First-principles data

1. Bi<sub>2</sub>Sb<sub>2</sub>Se<sub>3</sub>Te<sub>3</sub> (Cm), 2D sheet, 1-layer: vdW-DF-C09 (remark: doubtful) CBM depth below vacuum 4.87 eV
2. (0001)-oriented ilmenite-type ZnSnO<sub>3</sub> surface (R-3), film thickness 9.4 Å: GGA-PBEsol surface energy 0.48 J m-2
3. (10-10)-oriented MgCdSe<sub>2</sub> surface (P6<sub>3</sub>mc), film thickness 7.5 Å: GGA-PBE calculated lowest direct band-gap energy E<sub>dir</sub> 1.417 eV
4. Tl<sub>6</sub>SeI<sub>5</sub> (Imm2), distant pair: r²SCAN (remark: doubtful) net μ<sub>spin</sub> per cell 0.000 μ_B, maximum local spin moment 0.000 μ_B